- CuPt4 (R-3m): r2SCAN energy of formation -0.07 eV/atom
- In2Pd3Ti (Cmmm): r2SCAN energy of formation -0.60 eV/atom
- C2H8Li2N10O3 (P-1): r2SCAN+rVV10 energy of formation -0.46 eV/atom
- PPd4 (I4_1/a): r2SCAN energy of formation -0.41 eV/atom
- OS2Sb2 (C2/m): r2SCAN+rVV10 energy of formation -0.70 eV/atom
- AgCa2Pt4Si3 (P-4m2): r2SCAN energy of formation -0.86 eV/atom
- Al2PuAmO6 (I-42m): r2SCAN+U energy of formation -3.45 eV/atom
- Ba10S6Sn5Te14 (Pm): r2SCAN+rVV10 energy of formation -1.45 eV/atom